Calculated properties

r2SCAN run on Sm5NiBi2 [Pbam] (remark: 4f moments left out; the magnetic order is undecided) finished: largest local moment = 0.22 μ_B, magnetization = 0.00 T, abs((N_↑ − N_↓)/(N_↑ + N_↓)) at EF = 0.00 %
r2SCAN run on calcium magnesium platinum oxide Ca18Mg5PtO24 [#2], (012) surface finished: surface formation energy = 0.77 J m-2
r2SCAN run on cadmium scandium hafnium nitride CdScHf2N2 [#194] finished: mass density = 10.02 g/cm3, energy relative to the most stable decomposition products = 55 meV per atom, cohesive energy = 5.96 eV/atom, DOS at the Fermi level = 0.36 per eV per atom
r2SCAN run on Co12Zn4N3 [Im-3m] finished: mass density = 8.41 g/cm3, energy relative to the most stable decomposition products = 47 meV per atom, cohesive energy = 4.05 eV/atom, DOS at the Fermi level = 0.30 per eV per atom
r²SCAN+rVV10 run on ZnTeO4 [#109] finished: mass density = 6.42 g/cm3, energy relative to the most stable decomposition products = 55 meV per atom, cohesive energy = 3.85 eV/atom
r2SCAN run on yttrium copper antimonide YCuSb [#187] finished: volume per atom = 21.9 Å3/atom
r2SCAN run on RuVHf15Mg15B64 [#191] finished: ΔHf = -0.59 eV/atom
HSE06 run on palladium scandium gallium oxide Pd2Sc23Ga7O48 [#1] finished: ΔHf = -3.10 eV/atom